* manganese disulfide (#227): r2SCAN formation enthalpy -0.8 eV atom⁻¹; vs expt.: MnS2 (Pa-3): formation enthalpy -223.9 kJ/mol (298 K)
* IrSiSr$_{2}$ (#160): r²SCAN+rVV10 volume-normalised absorption cross-section of a small spherical particle in water over 400–700 nm 30 μm²/μm³, volume-normalised absorption cross-section of a small spherical particle in water over 700–1350 nm 9.1 μm²/μm³
* Ba$_{2}$O$_{6}$SrTa (#12): r2SCAN average Bader volume per Ba atom 24.2 Å³, average Bader volume per Sr atom 15.8 Å³, average Bader volume per Ta atom 8.9 Å³, average Bader volume per O atom 15.2 Å³
* Sc2CoAgC (P4/mmm): r2SCAN V$_{zz}$ at the Sc nucleus -7.07 ×10²¹ V/m², Sc quadrupolar asymmetry parameter η$_{Q}$ 0.24, magnitude of e²qQ/h at the Sc site 37.6 MHz, highest Sc NQR frequency 8.01 MHz, V$_{zz}$ at the Co nucleus -7.74 ×10²¹ V/m², Co quadrupolar asymmetry parameter η$_{Q}$ 0.00
* CrO$_{12}$P$_{3}$SrTi (#161): r²SCAN+U formation enthalpy -2.8 eV atom⁻¹
* HgZnS2 (Pmn21): r2SCAN rate of change of the band gap with pressure 34.3 meV/GPa, calculated volume deformation potential of the band gap a$_{V}$ -2.28 eV, calculated logarithmic volume derivative of the minimum direct bandgap -2.28 eV, hydrostatic bulk modulus 66.5 GPa
* NaO$_{4}$V$_{2}$ (#59): r²SCAN+U magnetisation μ$_{0M}$ 0.42 T
* CuFr$_{2}$H$_{3}$ (#15): r2SCAN V$_{zz}$ at the Fr nucleus 22.3 ×10²¹ V/m², Fr quadrupolar asymmetry parameter η$_{Q}$ 0.37, V$_{zz}$ at the Cu nucleus 18.0 ×10²¹ V/m², Cu quadrupolar asymmetry parameter η$_{Q}$ 0.05, magnitude of e²qQ/h at the Cu site 95.9 MHz, highest Cu NQR frequency 48.0 MHz